Calculated properties

Formula & Case & Functional & Remark & Fermi contact term for ¹¹⁵In [MHz] & ¹¹⁵In hyperfine interaction along the principal axis of weakest coupling [MHz] & Principal ¹¹⁵In hyperfine coupling constant of intermediate magnitude [MHz] & Largest-magnitude principal value of the ¹¹⁵In hyperfine tensor [MHz] \\
\hline
InGaZnO$_4$ (amorphous, low density, 5.24 g/cm³) & In atom (neighbours O at 2.07, 2.11, 2.16, 2.16 and 2.21 Å; nearest metal Ga at 2.99 Å; 7.29 Å from the defect) at an O vacancy holding one H (charge 0; as H on metal; the missing O was bonded to 1 In, 1 Ga and 1 Zn; nearest metals Ga at 1.7 Å, Zn at 1.9 Å, Zn at 2.9 Å, In at 3.1 Å and In at 3.6 Å) & r²SCAN & not checked against measurements; a learned potential made the glass; it may ionize in a larger cell; this method's Ga and In couplings were 30 to 70% too small in two measured radicals; the isotropic part lacks core polarization & 153 & 152 & 153 & 154 \\